DFT results

PBEsol ΔSCF on r²SCAN+rVV10 geometries run on clean Ru(0001) surface, surface Ru atom (bonded to 9 Ru, and to F of the adsorbate; level with the adsorbate-free surface's top heavy atom; one of 6 alike) beside reacted F2 (split into 2 × F (on Ru)), coverage 0.99 per nm² (remark: its lab check passed, but had no case like this; other products may be lower) finished: Ru 3d5/2 BE (vs. EF, one-point calibration to experiment) = 279.78 eV, XPS chemical shift of Ru 3d5/2 from the substrate component = -0.22 eV